Calculations on the reaction CHOH* → HCO* + H* on N-terminated ε-TaN(10-11) with RPBE//rev-vdW-DF2 yield a forward barrier Ea,fwd, referenced to the adsorbed reactant of 0.68 eV. Calculations on B3-type AlN with cation-site occupancies of 4.17% B and 4.17% Gd (zero stress, one Al44B2Gd2N48 special quasirandom structure (SQS)) with r2SCAN+rVV10 (remark: not checked against measurements) yield a cell parameter a of 4.376 Å. Calculations on an O atom (bonded to 4 Zn at 1.91 to 1.97 Å) in amorphous In-Zn oxide (In:Zn = 1:2) (defect-free, quenched sample 3) with LAK on r2SCAN geometries (remark: such values missed their lab check; a learned potential made the glass) yield a ¹⁷O quadrupole coupling constant (C_Q) of -1.70 MHz. Calculations on an O vacancy with added NH near the interface of SiO2 on Si(001) (model 2) (distance from interface 1 into the amorphous SiO2: 0.2 Å) with r2SCAN (remark: one site in one model; this method missed its lab check) yield a r(N-H) at charge 0 of 1.015 Å, an ωe of the N-H stretch, charge state 0 of 3510 cm-1, an anharmonic ν(N-H), q = 0 of 3365 cm-1, a harmonic N–²H stretching frequency, charge state 0 of 2565 cm-1 and an anharmonic N–D stretching-mode wavenumber (q = 0) of 2487 cm-1. With ωB97M-V/SMD//B3LYP-D4, we obtain for Zr–N bond cleavage in ZrF3-NH2 (a cluster model of an oxidized zirconium nitride surface) by HCl in aqueous solution (pathway with the new ligand coordinating to the metal first, 3 additional explicit waters, preformed etchant complex at 1 mol/L) (remark: this method missed its lab check; the change with temperature is unreliable; the metal has fewer neighbors than in many solids, so may react far more easily than its film; the metal may hold too few waters; ωB97M-V's barriers on metals are below measured ones) an effective activation Gibbs energy at 80 °C (maximum rise above the lowest preceding minimum, reactants included) of 45.2 kJ/mol and a log10 of the per-bond transition state theory rate in s⁻¹ at 80 °C with 1 M preformed etchant complex of 6.2. With r2SCAN, we obtain for P on Si's site next to interstitial H in 3C-SiC [F-43m] (3C polytype, charge 0, C3v symmetry, atom: the defect's H, with 1 P, 3 Si and 3 C as neighbours) (remark: the defect has a further local mode, which wasn't calculated) a largest principal self-force constant with all other atoms frozen of 7.54 eV/Å², a middle eigenvalue of the on-site force-constant matrix with all other atoms held fixed of 7.47 eV/Å², a smallest eigenvalue of the on-site force-constant matrix with all other atoms held fixed of 6.63 eV/Å² and a harmonic ZPE(H) − ZPE(D) of 75 meV. Calculations on a surface Ti atom (bonded to 5 O, and to Cl of the adsorbate; 1.6 Å below the adsorbate-free surface's top heavy atom) beside intact adsorbed MoO2Cl2 on hydroxylated anatase TiO2(001), with 4.7 terminal OH per nm² (coverage 0.78 per nm²) with r2SCAN ΔSCF on r2SCAN+rVV10 geometries (remark: its lab check passed, but had no case like this; the real surface's full reconstruction is left out; less sure for a transition metal in a compound) yield a ΔBE(Ti 2p3/2) vs. the substrate peak of -0.06 eV, an initial-state contribution to the Ti 2p3/2 core-level shift relative to the substrate peak of -0.16 eV and a final-state contribution to the Ti 2p3/2 core-level shift relative to the substrate peak of 0.10 eV. Calculations on near-interface O vacancy in GeO2/Ge(111) (interface 1, depth 4.7 Å into a-GeO2, 2 germanium neighbors) with HSE06 (remark: one site in one model; shallow levels aren't counted) yield a single stable charge state over the full range of EF in the Ge gap of 0.00 e. With r2SCAN ΔSCF on HSE06 geometries, we obtain for an O atom (bonded to 2 Si at 1.66 to 1.67 Å with an angle of 130°; bonded to the added Si; 0.4 Å into the amorphous HfO2 from the SiO2/HfO2 interface nearest the channel's lower face) at Si on Hf's site (charge 0; 1.9 Å into the amorphous HfO2 from the SiO2/HfO2 interface nearest the channel's lower face) in a stack of HfO2/SiO2 (IL)/Si(001) (remark: atoms' shifts narrowly missed their lab check; one small model of the interface; includes a wider rearrangement of the stack; includes this model's interface dipole) an O 1s core-level shift relative to the mean binding energy inside the defect-free amorphous SiO2 on the channel's upper face of 0.06 eV. Calculations on a C atom (bonded to 3 H and Al; one of 2 alike) of intact adsorbed AlMe2Cl on fluorine-passivated Si(100)-2×1 surface with a single F on every dimer atom (0.85 nm⁻² coverage) with r2SCAN ΔSCF on r2SCAN+rVV10 geometries (remark: not checked against measurements; at best metastable, as a reacted form is lower) yield a C 1s XPS chemical shift vs. gas-phase Al(CH3)2Cl (its C bonded to 3 H and Al) of -0.84 eV, an initial-state effect on the C 1s BE shift relative to the C atom bonded to 3 H and Al in AlMe2Cl vapor of 0.20 eV and a ΔEFS(C 1s) vs. C(3 H, Al) in AlMe2Cl(g) of -1.04 eV. With HSE06 + a hydrogenic model with r2SCAN's band mass, we obtain for Se substituting for As in cubic ordered In0.25Al0.75As [P-43m, No. 215] (ordered phase of the alloy) (remark: this method missed its lab check) a transition level ε(+/0) measured from the VBM of 2.10 eV and a transition level ε(+/0) measured down from the CBM of 0.06 eV. Calculations on a pair made of Ti substituting for Mg and an O vacancy in MgO (charge-state-specific ground-state geometry) with HSE06 (remark: not checked against measurements) yield a transition level ε(+/0) measured from the VBM of 4.61 eV, a pressure derivative of the (+1/0) level position above the valence-band maximum of 7 meV/GPa and a ∂(E_CBM − ε(+1/0))/∂P of 58 meV/GPa. With LAK with a full core hole on r2SCAN geometries, we obtain for an O atom (neighbours Ga at 1.83 Å (which has 4 O), Ga at 1.93 Å (4 O), Ga at 2.13 Å (5 O), Zn at 2.24 Å (4 O)) in a-Ga-Zn-O (cation ratio Ga:Zn = 5:1) (melt-quench model no. 1, without defects, 1 eV smearing, energy calibration from the experimental ZnO peak position) (remark: not checked against measurements; a learned potential made the glass) an O K-edge absorption cross section at the 1st of 3 peaks of 1.48 Mb, an absolute height of the 2nd of 3 peaks in the oxygen K-edge absorption spectrum of 0.63 Mb and an O K-edge XANES peak cross-section (peak 3 of 3) of 0.49 Mb. Calculations on an F atom (bonded to B; F-B 1.34 Å) of intact adsorbed BF3 on bare GaAs(110) (coverage 0.74 per nm²) with r2SCAN ΔSCF on r2SCAN+rVV10 geometries (remark: not checked against measurements) yield a F 1s core-level shift (CLS) from the line of F bound to B in gas-phase BF3 of -3.84 eV, a F 1s binding-energy shift excluding final-state relaxation, relative to F bound to B in gaseous BF3 of -1.47 eV and a final-state relaxation contribution to the F 1s chemical shift from fluorine bonded to boron in the free BF3 molecule of -2.37 eV. With rev-vdW-DF2 with HSE06 band edges, we obtain for Cd on Zn's site in MgZn7Se8 [F-43m] (an ordered alloy, on the 4b site with 4 Se neighbours at a mean 2.47 Å, with the pure elements as reservoirs) (remark: not checked against measurements) a ΔHf (EF = E_VBM + Eg/2) of 0.37 eV and a preferred defect charge q with the electron chemical potential at mid-gap of 0.00 e. Calculations on vacancy-assisted Ge migration in cubic AuAl2 [Fm-3m, No. 225] (on the Al sublattice, in a pair with one Al vacancy) with optB86b-vdW on r2SCAN geometries (remark: not checked against measurements; activation energies built on it missed their lab check) yield a migration barrier in all three dimensions of 0.93 eV and a maximum saddle-point energy of the dopant-moving jumps, with the lowest dopant–vacancy pair as zero of 0.90 eV.